First-principles data

According to DFT-r2SCAN, the V-on-Si substitutional center near the interface of SiO2 with the polar basal planes of 4H-SiC (in 4H-SiC at a depth of 1.3 Å from its C-face (000-1) interface with SiO2 (no. 2), 4 C in the site's first shell) (remark: one site in one model) has an effective correlation energy U for defect charge q = 0 of 1.12 eV.